First-principles data

At the HSE06 level, a Rh interstitial in monoclinic HfO2 (net spin 1 μB at charge +2 and 0 μB at charge +1) (remark: the host also self-traps holes; such values missed their lab check) shows an emission width at 0 K (hole capture at charge +1) of 0.48 eV.